Crystal, Symmetry, Functional, Energy of mixing from InGaSb2 and InGaP2 in the P3m1 structure [meV/atom]
InGaSbP, Cm, PET-OMat-S+D3(BJ) (machine-learned potential), 1.280